DFT results

Formula	Symmetry	Method	Average nearest-neighbor distance around Zr (CN = 4) [Å]	Average nearest-neighbor distance around Hf (CN = 4) [Å]
HfZrTiN2	Cm	r2SCAN	2.282	2.264